clean tungsten (110) surface, ordered monolayer of the alkyne C8H6 (R-C≡CH → RCC* + ½ H2, R = phenyl), surface density 4.72 molecules per nm², 2 in each cell
functional: rev-vdW-DF2
remark: this kind of calculation missed its lab check
coating thickness t (highest atom of the surface before coating to highest atom of the monolayer, H ignored): 5.9 Å